First-principles data

Formula; Space group; Case; Functional; Result
Si; No. 227; Si recoil, bonded to 4 Si, 144-atom cell at 0 K, kicked about 3° off [210], 38° from pointing at a bonded neighbour, on a line that passes 1.4 Å from the Si atom 3.6 Å ahead, one trajectory after a recoil of 17.2 eV; r2SCAN molecular dynamics; "PKA kinetic energy at t = 37.73 fs 1.64 eV; PKA kinetic energy at t = 56.33 fs 0.09 eV; PKA kinetic energy at t = 85.44 fs 0.07 eV"
SiGe; F-43m; recoiling Si atom, bonded to 4 Ge, 144-atom cell at 0 K, kicked about 3° off [-1-1-1], 68° from pointing at a bonded neighbour, on a line that passes 2.1 Å from the Ge atom 4.1 Å ahead, one trajectory after a recoil of 9.95 eV; r2SCAN molecular dynamics; PKA kinetic energy at t = 415.33 fs 0.01 eV
aluminum nitride AlN; No. 186; N recoil, wurtzite structure, bonded to 4 Al, 192-atom cell at 0 K, kicked along [-0.79 -0.21 1 -0.34], 40° from pointing at a bonded neighbour, on a line that passes 1.2 Å from the Al atom 1.5 Å ahead, one trajectory after a recoil of 29.7 eV; r2SCAN molecular dynamics; "PKA kinetic energy at t = 2.78 fs 25.96 eV; PKA kinetic energy at t = 3.91 fs 22.57 eV; PKA kinetic energy at t = 5.09 fs 19.21 eV; PKA kinetic energy at t = 7.7 fs 16.10 eV; PKA kinetic energy at t = 11.41 fs 14.62 eV; PKA kinetic energy at t = 17.85 fs 5.45 eV"
GaAs; F-43m; recoiling As atom, bonded to 4 Ga, 144-atom cell at 0 K, kicked along [1 0.08 0.09], 55° from pointing at a bonded neighbour, on a line that passes 1.5 Å from the Ga atom 4.5 Å ahead, one trajectory after a recoil of 14.3 eV; r2SCAN molecular dynamics; "PKA kinetic energy at t = 6.74 fs 13.41 eV; PKA kinetic energy at t = 8.66 fs 12.88 eV; PKA kinetic energy at t = 12.61 fs 11.63 eV; PKA kinetic energy at t = 18.97 fs 9.62 eV; PKA kinetic energy at t = 28.45 fs 7.61 eV; PKA kinetic energy at t = 41.79 fs 5.99 eV"
Ge; No. 227; Ge recoil, bonded to 4 Ge, 144-atom cell at 0 K, kicked about 3° off [111], 3° from pointing at a bonded neighbour, on a line that passes 0.1 Å from the Ge atom 2.5 Å ahead, one trajectory after a recoil of 11.9 eV; r2SCAN molecular dynamics; "PKA kinetic energy at t = 59.36 fs 0.80 eV; PKA kinetic energy at t = 89.69 fs 0.27 eV; PKA kinetic energy at t = 136.51 fs 0.06 eV; PKA kinetic energy at t = 204.01 fs 0.02 eV; PKA kinetic energy at t = 301.51 fs 0.03 eV; PKA kinetic energy at t = 444.01 fs 0.03 eV"
Si3N4; -; recoiling Si atom, β-Si3N4 structure, bonded to 4 N, 182-atom cell at 0 K, kicked about 3° off [-1010], 55° from pointing at a bonded neighbour, on a line that passes 0.9 Å from the N atom 3.2 Å ahead, one trajectory after a recoil of 74 eV; r2SCAN molecular dynamics; PKA kinetic energy at t = 413.92 fs 0.01 eV
Si2N2O; -; O recoil, sinoite structure, axes c < b < a, bonded to 2 Si, 200-atom cell at 0 K, kicked along [0.34 -0.12 -1], 70° from pointing at a bonded neighbour, on a line that passes 0.9 Å from the N atom 3.4 Å ahead, one trajectory after a recoil of 10.9 eV; r2SCAN molecular dynamics; "PKA kinetic energy at t = 29.07 fs 0.74 eV; PKA kinetic energy at t = 41.29 fs 0.46 eV; PKA kinetic energy at t = 62.34 fs 0.11 eV; PKA kinetic energy at t = 93.92 fs 0.17 eV; PKA kinetic energy at t = 139.53 fs 0.11 eV; PKA kinetic energy at t = 209.71 fs 0.11 eV"
C; No. 227; C recoil, bonded to 4 C, 184-atom cell at 0 K, kicked about 3° off [-1-1-1], 69° from pointing at a bonded neighbour, on a line that passes 0.2 Å from the C atom 4.6 Å ahead, one trajectory after a recoil of 32.6 eV; r2SCAN molecular dynamics; "PKA kinetic energy at t = 2.46 fs 28.01 eV; PKA kinetic energy at t = 3.47 fs 24.93 eV; PKA kinetic energy at t = 5.06 fs 19.72 eV; PKA kinetic energy at t = 7.44 fs 12.29 eV; PKA kinetic energy at t = 11.22 fs 5.18 eV; PKA kinetic energy at t = 16.89 fs 2.46 eV"
SiC; No. 186; Si recoil, 4H polytype, on one of the polytype's inequivalent sites, bonded to 4 C, 192-atom cell at 0 K, kicked along [1 -0.01 -0.99 -0.23], 4° from pointing at a bonded neighbour, on a line that passes 0.1 Å from the C atom 1.9 Å ahead, one trajectory after a recoil of 20.6 eV; r2SCAN molecular dynamics; "PKA kinetic energy at t = 3.78 fs 16.57 eV; PKA kinetic energy at t = 5.7 fs 10.77 eV; PKA kinetic energy at t = 7.75 fs 4.88 eV; PKA kinetic energy at t = 11.5 fs 1.08 eV; PKA kinetic energy at t = 16.66 fs 0.22 eV; PKA kinetic energy at t = 25.39 fs 0.09 eV"